SiHCl(a) → SiCl(a) + H(a) on the Si-terminated (10-12) face of TaSi2 was studied in RPBE//rev-vdW-DF2 (remark: not checked against measurements), where its ΔE_rxn (species adsorbed separately) equals -0.27 eV.
Within r²SCAN, tetragonal yttrium telluride YTe2 in P4/nmm, No. 129 (structure optimized with r2SCAN) (remark: without dispersion, so weakly bound layers or chains may lie too far apart) is found to have a resistivity–mean free path product for transport along a, constant-λ approximation of 18.4 ×10⁻¹⁶ Ω m², a product of bulk resistivity and electron mean free path for current along c, with constant mean free path of 8060 ×10⁻¹⁶ Ω m² and a product of bulk resistivity and electron mean free path ρ0λ (constant λ, conductivity averaged over directions) of 27.6 ×10⁻¹⁶ Ω m².
dissociative ionization of gaseous GeH(NH2)3 to GeH(NH2)2⁺ + NH2 + 2e⁻ by electron impact was studied in r2SCAN-D4//ωB97X-D3(BJ) (remark: not checked against measurements), where its thermochemical threshold Eth(0 K) equals 9.81 eV.
Within rev-vdW-DF2, the dissociation of CH2CCH* into CHCCH* and H* on Si-terminated hexagonal MoSi2(10-11) (remark: not checked against measurements) is found to have a ΔE_rxn (species adsorbed separately) of -0.06 eV.
Within RPBE//r2SCAN+rVV10, the reaction toluidine → C7H8N* + H* (by C-H scission, with the H going to the surface's N; toluidine = p-toluidine) on bare TiN(100) surface (1.16 nm² supercell) (remark: r2SCAN+rVV10 missed its lab check on barriers) is found to have an energy barrier with respect to the adsorbed state of 1.61 eV and an apparent activation energy relative to the separated reactants of 1.91 eV.
An O atom (bonded to 3 In and 1 Ga at 1.87 to 2.41 Å) in a-InGaZnO (In:Ga:Zn = 2:2:1) (no defects, quench #8) was studied in r2SCAN with semicore states (remark: such values missed their lab check; a learned potential made the glass), where its ¹⁷O NMR quadrupolar coupling parameter C_Q equals 2.41 MHz.
An O atom (bonded to 1 In and 2 Zn at 1.90 to 2.10 Å) in amorphous In-Zn oxide (In:Zn = 1:2) (defect-free, quenched sample 1) was studied in HSE06 on r2SCAN geometries (remark: such values missed their lab check; a learned potential made the glass), where its ¹⁷O NMR quadrupolar coupling parameter C_Q equals 3.72 MHz.
A Zn atom (bonded to 4 O; 3.09 Å from the defect) at interstitial H (charge -1; as a hydroxyl; nearest metals In at 2.5 Å, Zn at 2.7 Å, In at 2.7 Å, In at 2.8 Å and Zn at 3.1 Å) in a-InGaZnO (In:Ga:Zn = 3:1:1) was studied in LAK on r2SCAN geometries (remark: such values missed their lab check; a learned potential made the glass; it may ionize in a larger cell; metals trap two of the electrons, and in HSE06 such forms are almost never as stable as charge +1), where its ⁶⁷Zn NQCC (C_Q) equals 24.1 MHz.
Within r2SCAN+rVV10//rev-vdW-DF2, the elementary step CH3NH* + * → CH3N* + H* on Mo(321) (remark: the same calculation in rev-vdW-DF2 missed its lab check) is found to have an activation barrier relative to the adsorbed reactant of 0.98 eV.
An In atom (bonded to 5 O; 3.01 Å from the defect) at an O vacancy (charge 0; the missing O was bonded to 1 In and 2 Ga; nearest metals Ga at 1.9 Å, In at 2.2 Å, Ga at 3.0 Å, In at 3.0 Å and Zn at 3.5 Å) in amorphous InGaZnO4 was studied in LAK on r2SCAN geometries (remark: such values missed their lab check, which had only other elements; a learned potential made the glass; includes a lasting rearrangement of the glass), where its QCC C_Q for In-115 equals -81 MHz.
rutile TiO2 with 2 Al for Ti and 1 O vacancy in 8 formula units (lowest arrangement found, (101) film strained 50% of the way to the lattice of IrO2, space group P1, the ideal rutile cell's axes, single domain at 0 K and fixed strain) was studied in r2SCAN+rVV10 with PBEsol's Born charges and ε∞ (remark: this method missed its lab check; undoped rutile TiO2 comes out much too soft), where its min. principal dielectric constant (static) equals 28.2, its principal static dielectric constant ε2 (ε1 ≤ ε2 ≤ ε3) equals 30.6 and its largest principal static dielectric constant equals 68.9.
a free pair of neutral lithium and mercury atoms (lowest potential curve found, separated-atom asymptote set to zero) was studied in scalar-relativistic CCSD(T) (remark: not checked against measurements), where its pair interaction energy at an interatomic distance of 1.3 Å equals 12.88 eV, its pair interaction energy at an interatomic distance of 1.4 Å equals 9.106 eV, its pair interaction energy at an interatomic distance of 1.5 Å equals 6.499 eV, its pair interaction energy at an interatomic distance of 1.6 Å equals 4.673 eV, its pair interaction energy at an interatomic distance of 1.8 Å equals 2.407 eV and its pair interaction energy at an interatomic distance of 2 Å equals 1.159 eV.
Within ωB97X-D3(BJ), the product complex of the gas-phase reaction Ru(EtCp)2 + SiH(NH2)3 → RuH(EtCp) + Si(NH2)3(cyclo[C(CH2CH3)CHCHCHCH]) (singlet; second reactant: a molecular model of a hydride on nitride; surface modeled: silicon nitride) is found to have a Si–C separation for the bond created by the reaction of 1.90 Å and a Si-C Mayer bond order (bond formed by the reaction) of 0.91.
Bis(ethylcyclopentadienyl)ruthenium adsorbed on a full inhibitor layer of aniline (bound by aniline → C6H6N* + ½ H2; 3.4 per nm²) on bare WC(0001), ending in W (0.88 nm² supercell) was studied in transition-state theory on rev-vdW-DF2//r2SCAN+rVV10 (remark: not checked against measurements; crowded by its periodic images; with estimated vibrations), where its Arrhenius activation energy of molecular desorption at 250 °C equals 0.83 eV, its log10 of the rate coefficient for molecular desorption in s⁻¹ at 150 °C equals 8.4, its log10 of the rate coefficient for molecular desorption in s⁻¹ at 250 °C equals 10.3 and its log10 of the rate coefficient for molecular desorption in s⁻¹ at 350 °C equals 11.5.
Mg2Cu in Fddd (with a the shortest axis and c the longest) was studied in RPBE + Boltzmann transport (remark: the same calculation in r2SCAN missed its lab check), where its ρa(295 K), phonon-limited equals 5.33 μΩ-cm, its phonon-limited electrical resistivity along b at 295 K equals 6.37 μΩ-cm, its electron-phonon resistivity at 295 K along [001] equals 7.32 μΩ-cm and its ρph,avg at 295 K (average over directions) equals 6.24 μΩ-cm.
Within r2SCAN + Boltzmann transport with a constant mean free path, tetragonal La-Ir-In compound LaIrIn5 in P4/mmm, No. 123 (structure optimized with r2SCAN) (remark: this method missed its lab check; the bands' parts of the mean Hall coefficient nearly cancel, so unequal scattering could change even its sign) is found to have an ordinary RH at 295 K (H ∥ a, low-field limit, negative if electron-like) of 1.00 ×10⁻¹⁰ m³/C, a low-field ordinary Hall coefficient RH at 295 K for B ∥ c of -5.29 ×10⁻¹⁰ m³/C and an orientationally averaged weak-field ordinary Hall coefficient at 295 K of -1.09 ×10⁻¹⁰ m³/C.